Computed values

With DFT (r2SCAN), we obtain for orthorhombic NbBi<sub>2</sub>O<sub>5</sub>F (Pca2<sub>1</sub>, orthorhombic) (remark: without LO-TO splitting) a highest-frequency Γ mode without LO–TO splitting of 899 cm-1.